Simulation summary

VMoS2Se2 in P3m1, -0.75% biaxial strain in the (0001) plane by PBE+D3(BJ) → spin polarization around the Fermi energy -32.48 %, largest local magnetic moment (spin contribution) 0.703 μ_B, strain-induced change in total energy 1.593 meV/atom, mean in-plane stress σ∥ (positive = tensile) -1.726 GPa
monoclinic Na2AgBi3S6 (sodium silver bismuth sulfide) in C2/m, monoclinic by DFT-r2SCAN → average electron effective mass 0.26 mₑ
Sr2TiZrO6 in P4/mmm by DFT-PBE (remark: doubtful) → average electron effective mass 0.69 mₑ
orthorhombic W2MoO9 (tungsten molybdenum oxide) in Cmmm, orthorhombic by revPBE (remark: doubtful: it includes the strain energy of another functional's geometry) → ΔEf -1.88 eV atom⁻¹